Compound	Space group	Case	Functional	Remark	Result
C	Fd-3m	O on C's site next to O on C's site, charge +1, spin 1/2, about Cs symmetry, nucleus: C with 4 C at 1.47 to 1.55 Å, 1.47 Å from the atom with the most spin, mean of 2 alike	hybrid DFT (HSE06)	-	isotropic ¹³C hyperfine coupling a -29.3 MHz; axial ¹³C hyperfine coupling b (A∥ = a + 2b) 1.16 MHz; net spin on the atom (in its Voronoi cell) -0.003 electrons; net s spin on the atom (in its PAW sphere) -0.005 electrons; net p spin on the atom (in its PAW sphere) -0.019 electrons
4H-SiC	-	(C_Si + Mg_Si) complex, 4H polytype, charge 0, spin 1, on the hexagonal site of Si and the quasi-cubic site of Si, about C1 symmetry, nucleus: C with 3 Si at 1.85 Å and 1 Mg at 2.17 Å, 3.15 Å from the atom with the most spin	r2SCAN on HSE06 geometries	the ground state is unsure; in a test radical the isotropic part was over 25% off the all-electron value	isotropic ¹³C hyperfine coupling a 30.9 MHz; axial ¹³C hyperfine coupling b (A∥ = a + 2b) 20.2 MHz
wurtzite AlN	P63mc	C on N's site next to C on N's site, charge -1, spin 1/2, about Cs symmetry, nucleus: C with 4 Al at 1.91 to 1.96 Å, part of the defect, 2.99 Å from the atom with the most spin	PBEsol on HSE06 geometries	-	isotropic ¹³C hyperfine coupling a 37.4 MHz; axial ¹³C hyperfine coupling b (A∥ = a + 2b) 30.9 MHz; net spin on the atom (in its Voronoi cell) 0.335 electrons